Relaxed structures from a DFT study of an adlayer of Cp on Al-terminated Ni2Al3(10-11)

They can include metastable forms and reference structures, such as a clean host or a free molecule. Learned potentials proposed many of the starting structures, and made any amorphous part.

A slab (Al96C30H30Ni48), relaxed in rev-vdW-DF2 with the first 80 atoms held:
204
Lattice="14.4624 0 0 -5.5086 13.3723 0 0 0 27.5" pbc="T T F"
Al 3.022 0.398 6
Al 11.372 2.069 6
Al 5.26 3.741 6
Al -0.852 5.412 6
Al 7.498 7.084 6
Al 1.386 8.755 6
Al 9.737 10.427 6
Al 3.625 12.099 6
Al 5.679 1.039 6.108
Al 8.526 1.554 6.054
Al -0.432 2.711 6.108
Al 2.414 3.226 6.054
Al 7.918 4.382 6.108
Al 10.764 4.897 6.054
Al 1.806 6.054 6.108
Al 4.652 6.569 6.054
Al 10.156 7.725 6.108
Al -1.46 8.24 6.054
Al 4.044 9.397 6.108
Al 6.891 9.912 6.054
Al -2.068 11.068 6.108
Al 0.779 11.583 6.054
Al 6.283 12.74 6.108
Al -5.333 13.255 6.054
Ni 1.365 1.507 7.418
Ni 9.716 3.178 7.418
Ni 3.604 4.85 7.418
Ni -2.508 6.521 7.418
Ni 5.842 8.193 7.418
Ni -0.27 9.864 7.418
Ni 8.081 11.536 7.418
Ni 1.969 13.207 7.418
Ni 10.133 0.478 7.528
Ni 4.022 2.149 7.528
Ni 12.372 3.821 7.528
Ni 6.26 5.492 7.528
Ni 0.148 7.164 7.528
Ni 8.498 8.835 7.528
Ni 2.386 10.507 7.528
Ni -3.725 12.178 7.528
Al 5.819 0.945 8.839
Al -0.292 2.617 8.839
Al 8.058 4.288 8.839
Al 1.946 5.96 8.839
Al 10.296 7.631 8.839
Al 4.184 9.303 8.839
Al -1.928 10.974 8.839
Al 6.423 12.646 8.839
Al 2.973 0.43 8.892
Al 8.477 1.587 8.946
Al 11.324 2.102 8.892
Al 2.365 3.258 8.946
Al 5.212 3.773 8.892
Al 10.716 4.929 8.946
Al -0.9 5.445 8.892
Al 4.604 6.601 8.946
Al 7.45 7.116 8.892
Al -1.508 8.273 8.946
Al 1.338 8.788 8.892
Al 6.843 9.944 8.946
Al 9.689 10.459 8.892
Al 0.73 11.616 8.946
Al 3.577 12.131 8.892
Al -5.381 13.287 8.946
Ni 10.275 0.383 10.257
Ni 4.163 2.054 10.257
Ni 12.514 3.726 10.257
Ni 6.402 5.397 10.257
Ni 0.29 7.069 10.257
Ni 8.64 8.74 10.257
Ni 2.529 10.412 10.257
Ni -3.583 12.083 10.257
Ni 12.932 1.025 10.366
Ni 6.82 2.696 10.366
Ni 0.708 4.368 10.366
Ni 9.058 6.04 10.366
Ni 2.946 7.711 10.366
Ni -3.166 9.383 10.366
Ni 5.185 11.054 10.366
Ni -0.927 12.726 10.366
Al 10.822 4.824 11.63
Al 4.725 6.515 11.625
Al -1.367 8.224 11.634
Al 2.913 0.48 11.723
Al 5.768 0.97 11.742
Al 8.622 1.498 11.69
Al -0.342 2.663 11.741
Al 2.486 3.174 11.658
Al 5.154 3.81 11.73
Al -0.957 5.483 11.732
Al 7.408 7.154 11.728
Al 10.249 7.672 11.748
Al 4.15 9.313 11.723
Al 6.994 9.87 11.663
Al 0.855 11.537 11.663
Al 3.494 12.154 11.723
Al 6.378 12.67 11.738
Al -5.251 13.18 11.659
Al 11.293 2.132 11.794
Al 8.007 4.327 11.758
Al 1.88 5.988 11.752
Al 1.313 8.832 11.806
Al 9.654 10.472 11.798
Al -1.982 11.022 11.772
Ni 13.09 0.918 13.105
Ni 6.945 2.61 13.121
Ni 1.251 1.574 13.202
Ni 9.622 3.204 13.21
Ni 0.89 4.255 13.243
Ni 3.509 4.885 13.191
Ni 9.245 5.924 13.209
Ni -2.577 6.567 13.183
Ni 3.087 7.583 13.168
Ni 5.824 8.233 13.186
Ni -2.995 9.294 13.206
Ni -0.32 9.95 13.217
Ni 5.304 10.942 13.15
Ni 8.022 11.582 13.19
Ni -0.787 12.624 13.21
Ni 1.895 13.284 13.176
Al 11.08 4.656 14.35
Al 4.898 6.395 14.339
Al 2.958 0.353 14.362
Al 5.266 3.75 14.429
Al -0.818 5.445 14.421
Al 7.463 6.978 14.445
Al -1.205 8.098 14.37
Al 3.744 12.304 14.407
Al 11.26 1.934 14.538
Al 2.647 3.042 14.466
Al 4.16 9.284 14.505
Al 6.993 9.861 14.505
Al 9.766 10.502 14.543
Al 0.955 11.548 14.48
Al -5.194 13.159 14.523
Al 5.73 1.015 14.606
Al 8.569 1.494 14.64
Al -0.473 2.692 14.558
Al 8.007 4.3 14.631
Al 1.9 5.994 14.637
Al 10.282 7.657 14.558
Al 1.357 8.706 14.566
Al 6.407 12.67 14.572
Al -1.932 10.989 14.719
C 2.017 9.522 16.343
C 9.162 9.633 16.345
C 1.652 11.028 16.325
C 12.009 1.524 16.419
C 9.649 8.148 16.424
C 3.564 9.521 16.442
C 7.608 9.547 16.436
C 7.835 2.01 16.482
C 13.443 2.095 16.488
C 6.675 13.357 16.521
C 6.386 1.473 16.563
C 7.712 3.555 16.56
C 2.119 6.047 16.744
H -3.252 10.975 16.733
C 2.887 11.752 16.723
C -0.152 0.959 16.811
H 2.823 6.884 16.821
C 8.438 7.366 16.787
C 7.317 8.156 16.817
C 3.943 10.88 16.832
C -2.154 10.966 16.813
C 8.103 13.143 16.824
C 6.298 3.799 16.939
H 3.551 4.32 16.945
C 5.575 2.631 16.961
H 4.02 8.719 17.044
H 0.781 11.279 16.951
H 2.918 12.799 17.029
H 0.911 1.041 17.053
H -0.886 2.981 17.114
C 2.541 4.694 17.077
H 8.456 6.313 17.077
H 6.321 7.796 17.091
H 10.484 7.991 17.127
H 7.133 10.298 17.088
H 4.952 11.157 17.138
H 8.536 12.183 17.113
H 6.23 0.565 17.164
H 11.365 1.922 17.223
H 4.525 2.55 17.249
H 8.445 4.03 17.233
H 5.905 4.776 17.23
H -1.844 8.75 17.244
H 1.554 9.021 17.212
H 9.55 10.195 17.214
H 5.983 12.852 17.208
H 8.464 1.621 17.302
C 0.771 6.172 17.282
H 0.18 7.086 17.272
H -1.866 13.154 17.366
C -1.603 9.785 17.495
C -1.621 12.109 17.569
C 1.485 4.038 17.693
C 0.391 4.953 17.815
H 1.494 3.009 18.05
H -0.576 4.736 18.267
C -0.786 10.199 18.517
C -0.801 11.643 18.566
H -0.213 9.555 19.184
H -0.247 12.252 19.281

A slab (Al96C30H30Ni48), relaxed in rev-vdW-DF2 with the first 80 atoms held:
204
Lattice="14.4624 0 0 -5.5086 13.3723 0 0 0 27.5" pbc="T T F"
Al 3.022 0.398 6
Al 11.372 2.069 6
Al 5.26 3.741 6
Al -0.852 5.412 6
Al 7.498 7.084 6
Al 1.386 8.755 6
Al 9.737 10.427 6
Al 3.625 12.099 6
Al 5.679 1.039 6.108
Al 8.526 1.554 6.054
Al -0.432 2.711 6.108
Al 2.414 3.226 6.054
Al 7.918 4.382 6.108
Al 10.764 4.897 6.054
Al 1.806 6.054 6.108
Al 4.652 6.569 6.054
Al 10.156 7.725 6.108
Al -1.46 8.24 6.054
Al 4.044 9.397 6.108
Al 6.891 9.912 6.054
Al -2.068 11.068 6.108
Al 0.779 11.583 6.054
Al 6.283 12.74 6.108
Al -5.333 13.255 6.054
Ni 1.365 1.507 7.418
Ni 9.716 3.178 7.418
Ni 3.604 4.85 7.418
Ni -2.508 6.521 7.418
Ni 5.842 8.193 7.418
Ni -0.27 9.864 7.418
Ni 8.081 11.536 7.418
Ni 1.969 13.207 7.418
Ni 10.133 0.478 7.528
Ni 4.022 2.149 7.528
Ni 12.372 3.821 7.528
Ni 6.26 5.492 7.528
Ni 0.148 7.164 7.528
Ni 8.498 8.835 7.528
Ni 2.386 10.507 7.528
Ni -3.725 12.178 7.528
Al 5.819 0.945 8.839
Al -0.292 2.617 8.839
Al 8.058 4.288 8.839
Al 1.946 5.96 8.839
Al 10.296 7.631 8.839
Al 4.184 9.303 8.839
Al -1.928 10.974 8.839
Al 6.423 12.646 8.839
Al 2.973 0.43 8.892
Al 8.477 1.587 8.946
Al 11.324 2.102 8.892
Al 2.365 3.258 8.946
Al 5.212 3.773 8.892
Al 10.716 4.929 8.946
Al -0.9 5.445 8.892
Al 4.604 6.601 8.946
Al 7.45 7.116 8.892
Al -1.508 8.273 8.946
Al 1.338 8.788 8.892
Al 6.843 9.944 8.946
Al 9.689 10.459 8.892
Al 0.73 11.616 8.946
Al 3.577 12.131 8.892
Al -5.381 13.287 8.946
Ni 10.275 0.383 10.257
Ni 4.163 2.054 10.257
Ni 12.514 3.726 10.257
Ni 6.402 5.397 10.257
Ni 0.29 7.069 10.257
Ni 8.64 8.74 10.257
Ni 2.529 10.412 10.257
Ni -3.583 12.083 10.257
Ni 12.932 1.025 10.366
Ni 6.82 2.696 10.366
Ni 0.708 4.368 10.366
Ni 9.058 6.04 10.366
Ni 2.946 7.711 10.366
Ni -3.166 9.383 10.366
Ni 5.185 11.054 10.366
Ni -0.927 12.726 10.366
Al 2.477 3.183 11.631
Al 0.854 11.543 11.626
Al 2.918 0.478 11.715
Al 5.779 0.961 11.722
Al 8.607 1.484 11.699
Al 11.262 2.16 11.725
Al -0.329 2.652 11.742
Al 5.149 3.805 11.711
Al 8.023 4.316 11.712
Al 10.85 4.865 11.68
Al 4.745 6.506 11.7
Al 7.391 7.151 11.741
Al 10.249 7.668 11.75
Al -1.378 8.169 11.678
Al 1.274 8.833 11.698
Al 6.972 9.858 11.68
Al 9.634 10.5 11.729
Al -1.98 11.002 11.745
Al 6.37 12.689 11.743
Al -5.249 13.196 11.685
Al -0.941 5.47 11.769
Al 1.882 5.997 11.773
Al 4.135 9.326 11.754
Al 3.527 12.15 11.799
Ni 5.34 10.967 13.133
Ni 13.078 0.935 13.172
Ni 1.256 1.529 13.231
Ni 6.964 2.575 13.191
Ni 3.525 4.909 13.226
Ni 9.236 5.965 13.22
Ni 3.13 7.572 13.227
Ni -3 9.252 13.197
Ni -0.366 9.882 13.203
Ni 8.001 11.63 13.237
Ni -0.747 12.584 13.206
Ni 1.862 13.291 13.242
Ni 9.598 3.269 13.254
Ni 0.914 4.229 13.26
Ni -2.581 6.599 13.273
Ni 5.735 8.243 13.281
Al 2.932 0.23 14.342
Al 2.779 2.918 14.329
Al 5.298 3.804 14.347
Al 1.37 8.691 14.337
Al 1.078 11.345 14.341
Al 11.274 2.013 14.361
Al -0.801 5.446 14.428
Al 7.472 7.101 14.406
Al 9.749 10.484 14.361
Al 5.579 1.07 14.536
Al 7.866 4.441 14.463
Al 10.98 4.766 14.523
Al 7.076 9.821 14.523
Al 8.599 1.504 14.641
Al -0.445 2.689 14.578
Al 10.144 7.748 14.616
Al -1.267 8.153 14.611
Al 4.033 9.45 14.572
Al -2.005 10.988 14.596
Al 3.636 12.196 14.556
Al 6.314 12.716 14.583
Al -5.225 13.199 14.642
Al 1.862 6.015 14.661
Al 4.774 6.476 14.671
C 4.332 11.722 16.442
H 2.627 4.456 16.482
C 4.391 10.165 16.495
C 5.821 12.191 16.535
H 1.598 12.867 16.699
C 0.085 0.412 16.818
C 6.937 0.561 16.811
C -0.411 1.784 16.809
H 5.075 5.357 16.772
C 2.838 5.489 16.766
C 4.205 6.019 16.837
C 10.168 7.481 16.792
C -1.241 8.818 16.823
C 5.794 9.848 16.81
C -1.839 10.144 16.847
C 6.586 10.969 16.847
C 5.679 1.206 16.884
C 7.961 1.545 16.932
H 12.997 2.05 16.887
H 4.717 0.712 17.012
H 11.766 5.884 16.958
C 10.709 6.147 16.965
H 10.727 8.381 17.047
H 6.151 8.843 17.036
H -2.898 10.352 17.001
C 8.763 7.377 17.113
H -1.768 7.916 17.135
C 0.154 9.006 17.064
H 7.644 10.95 17.123
C -0.799 11.076 17.07
H 8.392 12.944 17.075
C 1.457 0.492 17.226
H 8.995 1.313 17.201
C 0.664 2.629 17.157
C 5.925 2.591 17.192
C 7.295 2.787 17.23
H 0.884 8.208 17.153
H 8.091 8.226 17.197
H 3.665 9.686 17.169
C 0.427 10.374 17.179
H -0.934 12.147 17.188
H 6.008 13.032 17.22
H 0.599 3.711 17.261
C 9.661 5.281 17.273
H 3.741 12.128 17.282
C 1.816 1.835 17.382
H 5.155 3.332 17.4
C 8.455 6.046 17.369
H 1.407 10.808 17.376
H -3.4 13.004 17.381
H 7.791 3.713 17.479
H 9.773 4.213 17.456
H 7.466 5.674 17.631
H 2.801 2.209 17.658
C 2.058 6.226 17.683
C 4.17 7.057 17.816
H 0.993 6.074 17.865
H 5.03 7.626 18.16
C 2.867 7.207 18.293
H 2.529 7.956 19.008

A slab (Al96C30H30Ni48), relaxed in rev-vdW-DF2 with the first 80 atoms held:
204
Lattice="14.4624 0 0 -5.5086 13.3723 0 0 0 27.5" pbc="T T F"
Al 3.022 0.398 6
Al 11.372 2.069 6
Al 5.26 3.741 6
Al -0.852 5.412 6
Al 7.498 7.084 6
Al 1.386 8.755 6
Al 9.737 10.427 6
Al 3.625 12.099 6
Al 5.679 1.039 6.108
Al 8.526 1.554 6.054
Al -0.432 2.711 6.108
Al 2.414 3.226 6.054
Al 7.918 4.382 6.108
Al 10.764 4.897 6.054
Al 1.806 6.054 6.108
Al 4.652 6.569 6.054
Al 10.156 7.725 6.108
Al -1.46 8.24 6.054
Al 4.044 9.397 6.108
Al 6.891 9.912 6.054
Al -2.068 11.068 6.108
Al 0.779 11.583 6.054
Al 6.283 12.74 6.108
Al -5.333 13.255 6.054
Ni 1.365 1.507 7.418
Ni 9.716 3.178 7.418
Ni 3.604 4.85 7.418
Ni -2.508 6.521 7.418
Ni 5.842 8.193 7.418
Ni -0.27 9.864 7.418
Ni 8.081 11.536 7.418
Ni 1.969 13.207 7.418
Ni 10.133 0.478 7.528
Ni 4.022 2.149 7.528
Ni 12.372 3.821 7.528
Ni 6.26 5.492 7.528
Ni 0.148 7.164 7.528
Ni 8.498 8.835 7.528
Ni 2.386 10.507 7.528
Ni -3.725 12.178 7.528
Al 5.819 0.945 8.839
Al -0.292 2.617 8.839
Al 8.058 4.288 8.839
Al 1.946 5.96 8.839
Al 10.296 7.631 8.839
Al 4.184 9.303 8.839
Al -1.928 10.974 8.839
Al 6.423 12.646 8.839
Al 2.973 0.43 8.892
Al 8.477 1.587 8.946
Al 11.324 2.102 8.892
Al 2.365 3.258 8.946
Al 5.212 3.773 8.892
Al 10.716 4.929 8.946
Al -0.9 5.445 8.892
Al 4.604 6.601 8.946
Al 7.45 7.116 8.892
Al -1.508 8.273 8.946
Al 1.338 8.788 8.892
Al 6.843 9.944 8.946
Al 9.689 10.459 8.892
Al 0.73 11.616 8.946
Al 3.577 12.131 8.892
Al -5.381 13.287 8.946
Ni 10.275 0.383 10.257
Ni 4.163 2.054 10.257
Ni 12.514 3.726 10.257
Ni 6.402 5.397 10.257
Ni 0.29 7.069 10.257
Ni 8.64 8.74 10.257
Ni 2.529 10.412 10.257
Ni -3.583 12.083 10.257
Ni 12.932 1.025 10.366
Ni 6.82 2.696 10.366
Ni 0.708 4.368 10.366
Ni 9.058 6.04 10.366
Ni 2.946 7.711 10.366
Ni -3.166 9.383 10.366
Ni 5.185 11.054 10.366
Ni -0.927 12.726 10.366
Al 4.725 6.525 11.621
Al -1.36 8.225 11.641
Al 6.963 9.858 11.622
Al 2.917 0.49 11.721
Al 5.772 0.967 11.743
Al 8.615 1.49 11.694
Al 11.275 2.154 11.732
Al 2.475 3.175 11.67
Al 5.147 3.813 11.727
Al 10.822 4.839 11.65
Al 10.284 7.647 11.706
Al 9.613 10.487 11.672
Al 0.855 11.534 11.67
Al 3.501 12.147 11.725
Al -5.233 13.202 11.699
Al -0.36 2.672 11.768
Al 8.008 4.326 11.754
Al -0.967 5.495 11.761
Al 1.88 5.99 11.757
Al 7.423 7.139 11.766
Al 1.315 8.83 11.811
Al 4.137 9.334 11.755
Al -1.988 11.025 11.78
Al 6.359 12.676 11.754
Ni 13.065 0.913 13.126
Ni 6.939 2.612 13.122
Ni 1.241 1.57 13.217
Ni 9.611 3.203 13.213
Ni 3.498 4.886 13.194
Ni 9.234 5.924 13.231
Ni 3.104 7.596 13.185
Ni 5.816 8.234 13.186
Ni -2.958 9.287 13.2
Ni -0.317 9.951 13.235
Ni 5.385 10.911 13.21
Ni 8.034 11.606 13.163
Ni -0.783 12.625 13.216
Ni 1.912 13.281 13.189
Ni 0.864 4.26 13.266
Ni -2.637 6.595 13.267
Al 4.92 6.374 14.324
Al 9.875 10.643 14.256
Al 2.952 0.353 14.351
Al 11.217 1.84 14.402
Al 5.225 3.712 14.43
Al 11.07 4.624 14.372
Al 10.011 7.89 14.448
Al -1.177 8.077 14.38
Al 7.323 9.685 14.357
Al 3.787 12.323 14.393
Al 2.615 3.051 14.486
Al -0.848 5.422 14.46
Al 7.473 7.018 14.538
Al 0.959 11.561 14.496
Al 5.723 1.009 14.602
Al -0.48 2.659 14.627
Al 7.961 4.314 14.615
Al 1.885 6.016 14.631
Al 1.388 8.733 14.572
Al 4.228 9.288 14.562
Al 6.45 12.595 14.636
Al 8.548 1.508 14.666
Al -1.909 10.997 14.748
Al -5.225 13.214 14.684
C 2.03 9.564 16.35
C 1.615 11.058 16.357
C 13.91 0.308 16.498
C 13.699 1.84 16.534
C 7.794 2.034 16.489
C 3.583 9.602 16.464
C 6.343 1.486 16.556
C 7.657 3.585 16.551
C 6.981 13.072 16.585
C 2.079 6.087 16.75
H -3.308 10.785 16.722
H 2.677 6.999 16.844
C 7.588 7.469 16.838
C -2.219 10.915 16.836
C 3.915 10.986 16.846
C 2.823 11.81 16.759
C 11.606 0.831 16.936
C 12.276 2.027 16.892
C 5.521 2.642 16.943
C 6.237 3.813 16.919
H 3.703 4.536 16.896
H 9.47 6.252 16.947
C 8.995 7.233 16.919
C 2.656 4.785 17.035
C 9.654 8.475 17.039
C 7.399 8.893 16.982
H 0.736 11.275 16.982
H 2.821 12.863 17.043
H 11.83 2.993 17.137
H 6.827 6.724 17.066
H 4.029 8.831 17.116
H 6.433 9.384 17.104
C 8.658 9.494 17.113
H 6.186 0.586 17.169
H 10.554 0.724 17.209
H -0.068 2.37 17.188
H 4.471 2.558 17.228
H 8.372 4.071 17.236
H 5.835 4.783 17.219
H 10.718 8.612 17.212
H 1.576 9.036 17.209
H 4.91 11.315 17.153
H 6.886 12.186 17.232
H 8.398 1.668 17.34
C 0.718 6.025 17.262
H 0.026 6.864 17.285
H -1.589 8.769 17.3
H 8.843 10.558 17.259
H -5.421 13.346 17.335
H -2.239 13.13 17.356
C -1.52 9.831 17.545
C 1.679 3.976 17.597
C -1.846 12.134 17.571
C 0.478 4.745 17.732
H 1.817 2.941 17.909
H -0.465 4.385 18.14
C -0.766 10.371 18.555
C -0.969 11.802 18.572
H -0.106 9.822 19.227
H -0.499 12.493 19.272

A slab (Al96C30H30Ni48), relaxed in rev-vdW-DF2 with the first 80 atoms held:
204
Lattice="14.4624 0 0 -5.5086 13.3723 0 0 0 27.5" pbc="T T F"
Al 3.022 0.398 6
Al 11.372 2.069 6
Al 5.26 3.741 6
Al -0.852 5.412 6
Al 7.498 7.084 6
Al 1.386 8.755 6
Al 9.737 10.427 6
Al 3.625 12.099 6
Al 5.679 1.039 6.108
Al 8.526 1.554 6.054
Al -0.432 2.711 6.108
Al 2.414 3.226 6.054
Al 7.918 4.382 6.108
Al 10.764 4.897 6.054
Al 1.806 6.054 6.108
Al 4.652 6.569 6.054
Al 10.156 7.725 6.108
Al -1.46 8.24 6.054
Al 4.044 9.397 6.108
Al 6.891 9.912 6.054
Al -2.068 11.068 6.108
Al 0.779 11.583 6.054
Al 6.283 12.74 6.108
Al -5.333 13.255 6.054
Ni 1.365 1.507 7.418
Ni 9.716 3.178 7.418
Ni 3.604 4.85 7.418
Ni -2.508 6.521 7.418
Ni 5.842 8.193 7.418
Ni -0.27 9.864 7.418
Ni 8.081 11.536 7.418
Ni 1.969 13.207 7.418
Ni 10.133 0.478 7.528
Ni 4.022 2.149 7.528
Ni 12.372 3.821 7.528
Ni 6.26 5.492 7.528
Ni 0.148 7.164 7.528
Ni 8.498 8.835 7.528
Ni 2.386 10.507 7.528
Ni -3.725 12.178 7.528
Al 5.819 0.945 8.839
Al -0.292 2.617 8.839
Al 8.058 4.288 8.839
Al 1.946 5.96 8.839
Al 10.296 7.631 8.839
Al 4.184 9.303 8.839
Al -1.928 10.974 8.839
Al 6.423 12.646 8.839
Al 2.973 0.43 8.892
Al 8.477 1.587 8.946
Al 11.324 2.102 8.892
Al 2.365 3.258 8.946
Al 5.212 3.773 8.892
Al 10.716 4.929 8.946
Al -0.9 5.445 8.892
Al 4.604 6.601 8.946
Al 7.45 7.116 8.892
Al -1.508 8.273 8.946
Al 1.338 8.788 8.892
Al 6.843 9.944 8.946
Al 9.689 10.459 8.892
Al 0.73 11.616 8.946
Al 3.577 12.131 8.892
Al -5.381 13.287 8.946
Ni 10.275 0.383 10.257
Ni 4.163 2.054 10.257
Ni 12.514 3.726 10.257
Ni 6.402 5.397 10.257
Ni 0.29 7.069 10.257
Ni 8.64 8.74 10.257
Ni 2.529 10.412 10.257
Ni -3.583 12.083 10.257
Ni 12.932 1.025 10.366
Ni 6.82 2.696 10.366
Ni 0.708 4.368 10.366
Ni 9.058 6.04 10.366
Ni 2.946 7.711 10.366
Ni -3.166 9.383 10.366
Ni 5.185 11.054 10.366
Ni -0.927 12.726 10.366
Al 2.475 3.185 11.642
Al -1.399 8.188 11.64
Al 2.911 0.485 11.703
Al 8.601 1.471 11.707
Al 11.264 2.161 11.7
Al -0.335 2.655 11.739
Al 5.139 3.807 11.716
Al 10.831 4.855 11.664
Al -0.955 5.478 11.745
Al 4.735 6.51 11.683
Al 7.396 7.152 11.746
Al 1.257 8.835 11.69
Al 6.98 9.858 11.674
Al 9.635 10.499 11.726
Al -1.985 11.004 11.746
Al 0.877 11.544 11.676
Al 6.373 12.683 11.742
Al -5.244 13.197 11.689
Al 5.769 0.973 11.751
Al 7.994 4.35 11.768
Al 1.879 6 11.767
Al 10.226 7.672 11.777
Al 4.127 9.331 11.755
Al 3.536 12.152 11.797
Ni 6.961 2.616 13.127
Ni 5.353 10.942 13.124
Ni 13.093 0.919 13.164
Ni 1.249 1.553 13.233
Ni 9.614 3.234 13.189
Ni 0.894 4.25 13.249
Ni 3.501 4.913 13.218
Ni -2.599 6.578 13.229
Ni 3.118 7.585 13.219
Ni 5.759 8.248 13.246
Ni -2.991 9.243 13.225
Ni -0.357 9.948 13.218
Ni 8.007 11.624 13.237
Ni -0.77 12.602 13.177
Ni 1.863 13.252 13.238
Ni 9.248 5.931 13.278
Al 2.977 0.325 14.325
Al 11.261 1.965 14.316
Al 1.447 8.855 14.32
Al 2.734 2.983 14.37
Al 5.302 3.802 14.382
Al -0.85 5.392 14.402
Al 7.458 7.034 14.412
Al -1.129 8.055 14.388
Al 9.751 10.477 14.357
Al 11.019 4.694 14.471
Al 7.101 9.793 14.526
Al 3.596 12.115 14.533
Al 5.704 1.048 14.603
Al 8.604 1.46 14.628
Al -0.463 2.685 14.568
Al 4.809 6.448 14.562
Al 4.101 9.399 14.585
Al -2.037 11.02 14.616
Al 0.92 11.482 14.583
Al 6.297 12.692 14.574
Al -5.189 13.188 14.644
Al 8.007 4.305 14.659
Al 1.826 6.078 14.651
Al 10.184 7.71 14.673
C 4.335 11.703 16.423
C 6.33 1.512 16.548
C 7.828 1.9 16.471
C 4.381 10.152 16.512
C 5.827 12.157 16.521
C 7.854 3.43 16.582
H 4.363 5.011 16.646
H 1.76 4.741 16.692
C 2.234 5.729 16.723
C 0.076 0.347 16.823
C -0.646 1.606 16.805
H 12.731 1.7 16.788
C 10.429 7.706 16.774
H -3.488 8.654 16.846
C 6.58 10.928 16.847
C -0.845 11.817 16.847
H -1.159 12.858 16.809
C 3.682 5.816 16.899
H -2.321 6.229 16.942
C 5.769 9.817 16.851
C -1.705 10.692 16.941
C 0.505 11.363 16.886
C 5.642 2.757 16.966
C 6.51 3.817 17.013
C 0.259 2.636 17.12
H 8.69 3.86 17.139
C 11.093 6.457 17.129
H 6.108 8.811 17.106
C 0.455 9.948 17.135
H 7.634 10.902 17.137
H 1.367 12.001 17.094
H 8.538 12.782 17.087
C 1.415 0.67 17.241
H 6.122 0.66 17.21
C -0.869 9.538 17.16
H 3.626 9.682 17.154
H -2.772 10.753 17.161
H 3.734 12.141 17.241
H 6.013 12.995 17.209
H 8.419 1.418 17.271
H 4.591 2.799 17.256
H -0.01 3.684 17.252
H 6.252 4.833 17.316
H 8.354 8.402 17.344
H 1.325 9.308 17.254
C 1.536 2.05 17.375
C 9.094 7.604 17.357
H -1.228 8.527 17.354
H -3.307 13.311 17.42
C 1.685 6.764 17.572
H 2.433 2.594 17.667
H 0.621 6.958 17.704
C 10.19 5.648 17.795
C 3.957 6.883 17.752
C 8.952 6.358 17.933
H 4.948 7.196 18.081
H 10.398 4.646 18.172
C 2.725 7.471 18.157
H 8.055 5.973 18.416
H 2.624 8.328 18.822
